DFT results

We ran optB88-vdW on insoluble anhydrite (CaSO$_4$) ((100) biaxial strain, ε = +0.5%) and found that its harmonic mean of the directional hole effective masses is 3.175 m_e, its strain energy per atom is 0.373 meV/atom and its avg. in-plane stress (+ = tension) is 0.902 GPa.
When CuCrWS$_4$ (P2/m) is calculated with DFT (PBEsol), the N(E) within ~0.2 eV of E$_F$ is 0.360 states/eV per atom, the spin polarization near the Fermi level is -18.08 % and the largest atomic spin magnetic moment is 2.094 μ_B.
We ran optB88-vdW on MnPtCo$_2$ (Cmm2) (constrained to the MnFeCo$_2$ lattice) and found that its N(E) within ~0.2 eV of E$_F$ is 1.490 states/eV per atom, its spin polarization near the Fermi level is -30.04 % and its largest atomic spin magnetic moment is 2.167 μ_B.
When NaFeCrO$_4$ (P4$_3$22) is calculated with PBE+U, the cell length a is 6.157 angstrom and the c-axis lattice parameter is 8.272 angstrom.